First-principles data

DD-PBE0 on HSE06 geometries gives Au on Si's site next to N on Si's site in diamond cubic Si [Fd-3m] (charge +1, spin 1/2, about C1 symmetry) a net spin on all the Au atoms of 0.17 electrons, a net spin on all the N atoms of 0.01 electrons and a net spin on all the Si atoms of 0.82 electrons.